Simulation summary

| Compound | Theory | E$_{a}$ from the adsorbed reactant [eV] |
|---|---|---|
| reaction cyclo[CCHCHCHCH]* → CHCHCHCHC* on Ni/Si-terminated NiSi(010) (axes b < a < c) | RPBE//rev-vdW-DF2 | 1.58 |